Computed values

Compound & Space group & System & Method & Remark & Result \\
\hline
Si & Fd$\bar{3}$m & Ga substituting for Si at the vacancy-type Frank partial dislocation, Burgers vector 1/3⟨111⟩, line along ⟨110⟩, fault plane (111), core structure: 5/7 ring, with every atom fourfold, one defect per 15.4 Å of line & HSE06 on r2SCAN geometries & the same calculation in r2SCAN missed its lab check & dislocation binding energy for a Fermi level 0.17 eV above the valence band maximum, positive if attractive 1.25 eV; dislocation binding energy for a Fermi level 0.92 eV above the valence band maximum, positive if attractive 0.53 eV \\
GaAs & F$\bar{4}$3m & germanium on the gallium sublattice at the Ga-core 30° Shockley partial dislocation, Burgers vector 1/6⟨112⟩, line along ⟨110⟩, glide plane (111), core structure: glide set, with its core atoms paired along the line, one defect per 16.0 Å of line & DFT (r2SCAN) & this method missed its lab check in Si; includes the potential of a charged line, which depends on the cell & E$_{b}$ to the dislocation (q = +1, E$_{b}$ > 0 attractive) 0.76 eV \\
SiC & F$\bar{4}$3m & scandium on the silicon sublattice at the Si-core 90° Shockley partial dislocation, Burgers vector 1/6⟨112⟩, line along ⟨110⟩, glide plane (111), core structure: glide set, with the double-period reconstruction, one defect per 12.3 Å of line & dielectric-dependent r2SCAN hybrid on r2SCAN geometries & the same calculation in r2SCAN missed its lab check in Si & defect–dislocation interaction energy at E$_{F}$ = E$_{g}$/2 above the VBM, attraction counted as positive, charge +1 at the core and -1 in bulk 2.41 eV \\
BAs & F-43m & interstitial Li at the B core of the 30° Shockley partial, Burgers vector 1/6⟨112⟩, line along ⟨110⟩, glide plane (111), core structure: glide set, with its core atoms paired along the line, one defect per 13.5 Å of line & HSE06 on r2SCAN geometries & the same calculation in r2SCAN missed its lab check in Si; includes the potential of a charged line, which depends on the cell & E$_{b}$ to the dislocation (q = +1, E$_{b}$ > 0 attractive) 0.99 eV \\